Nb4C2SiGe [P-6m2], (11-20) surface, 6.4 Å film
functional: HSE06
remark: doubtful: it includes the strain energy of another functional's geometry
specific surface energy: 2.57 J m-2